First-principles data

Formula	Symmetry	Case	Functional	Remark	Result
O-O dimer formed by self-trapped holes (peroxide, defect charge +2) in a-InGaZnO4 prepared at a cooling rate of 270 K/ps	-	on atoms within a few Å of an O site at the top of the valence band, originally bonded to Zn at 1.84 Å, Ga at 1.89 Å, Zn at 1.92 Å	HISS	a learned potential made the glass; not checked against measurements, and a related check on crystals missed; a single hole may be bound too weakly; one site in one model	effective correlation energy U -0.05 eV
NbRh3	Pm-3m	-	DFT (PBEsol)	not checked against measurements	product ρλ of resistivity and mean free path (constant mean free path) 9.19 ×10⁻¹⁶ Ω m²
a shorted capacitor of polar (Pca21) Hf0.5Zr0.5O2 (001) between Si-ended MoSi2(001) electrodes	-	8 cation planes thick, ordered alloy, tetragonal MoSi2 strained to fit the film, abrupt single-domain model, polarization counted from cubic fluorite, polarized from bottom to top, with one O moved from the film's outermost layer into the electrode at the top interface, one per 53 Å², neutral cell	r2SCAN+rVV10	not checked against measurements	number of electrons that the defect gives the bottom electrode's own atoms (Bader) 0.13; number of electrons that the defect gives the top electrode's own atoms (Bader) -1.13; Bader charge of the moved O -1.59 e; depth of the moved O past the electrode's first metal plane 2.13 Å
hydroxylated monoclinic HfO2(-111), with 2.3 terminal OH and 2.3 bridging OH per nm²	-	C atom (bonded to 3 H and Si; one of 3 alike) of intact adsorbed SiMe3Cl, coverage 0.76 per nm²	r2SCAN ΔSCF on r2SCAN+rVV10 geometries	its lab check passed, but had no case like this; at best metastable, as a reacted form is lower	core-level C 1s binding energy (from the vacuum level of the adsorbate-free surface, calibrated to one measured line) 289.53 eV
RuO4 adsorbed on amorphous SiO2 with 4.1 F per nm²	-	coverage 0.69 per nm², intact	r2SCAN+rVV10	one small patch, and a learned potential made the glass; the surface is metastable, as it has a lower form	deformation energy of the surface 0.01 eV; deformation energy of the adsorbate 0.00 eV; interaction energy of the deformed adsorbate and surface -0.52 eV; nonlocal dispersion term of the adsorption energy -0.31 eV; zero-point energy change on adsorption 0.02 eV; highest harmonic wavenumber of the adsorbate 986 cm-1
clean NiAl(110) surface	-	surface Al atom (bonded to 6 Ni and 4 Al, and to F of the adsorbate; 0.1 Å above the adsorbate-free surface's top heavy atom) beside intact adsorbed TiF4, 1.08 nm⁻² coverage	r2SCAN ΔSCF on r2SCAN+rVV10 geometries	its lab check passed, but had no case like this; its calibration, in a metal, may not carry over	core-level Al 2p3/2 binding energy (from the Fermi level, calibrated to one measured line) 72.99 eV
an isolated pair of neutral Ba and Hg atoms	-	lowest electronic state found, classical scattering by the repulsive part of the potential, by centre-of-mass energy	scalar-relativistic CCSD(T)	not checked against measurements; less sure, as one determinant describes the pair poorly	momentum-transfer cross section (at 1000 eV) 2.34 Å²; momentum-transfer cross section (at 3000 eV) 1.31 Å²
amorphous TiO2 with 4.1 OH per nm²	-	reaction O-H* + TiCl4 → O-TiCl3* + HCl at a full inhibitor layer of aniline (bound by aniline + OH* → C6H6N* + H2O; 2.7 per nm²), less one molecule per cell,, 1.46 nm² cell, gas at 10 Pa	transition-state theory on HSE06-D3(BJ)//r2SCAN+rVV10	not checked against measurements; one patch of a glass that a learned potential made; with estimated vibrations	log10 of the net rate per site in s⁻¹, ignoring competing reactions (150 °C) -0.4; log10 of the net rate per site in s⁻¹, ignoring competing reactions (250 °C) 2.1; log10 of the net rate per site in s⁻¹, ignoring competing reactions (350 °C) 3.7
reaction RuH2* + H* → RuH* + H2* on the Ru(0001) surface	-	-	rev-vdW-DF2	this method puts whole depositions too far uphill	reaction energy (each species adsorbed separately) 0.57 eV
dangling bond on an In atom bonded to two As and one O, close to the interface of In-terminated InAs(001) with Al2O3	-	0.7 Å into the InAs from interface 2, the lower cation-terminated (001) face of InAs against Al2O3, total charge 0, reaction: In• + H2 → In-H + H	RPBE	one path at one site in one model; the released atom ends up bonded, not free; not checked against measurements	reverse barrier 0.08 eV
reaction CH3C(CH3)O* + O* → CH3C(CH2)O* + OH* on the Cu(111) surface	-	-	harmonic transition-state theory on optB88-vdW//rev-vdW-DF2	the same calculation in rev-vdW-DF2 missed its lab check on barriers; a lower minimum lies just before the saddle	log10 of the forward rate constant in s⁻¹ (200 °C, per site at unit coverages) 11.5; log10 of the forward rate constant in s⁻¹ (300 °C, per site at unit coverages) 11.5; log10 of the forward rate constant in s⁻¹ (400 °C, per site at unit coverages) 11.5
(0001) facet of a graphite crystal	-	one impact of a neutral 5 eV Ar atom, 45° off-normal incidence, aimed along a line 1.90 Å from one top-layer C atom and 1.47 Å from another, substrate temperature 0 K, at the instant of maximum force on the projectile	DFT (r2SCAN)	not checked against measurements; one trajectory, not a mean	potential energy (relative to the slab at rest and the projectile far away) 1.77 eV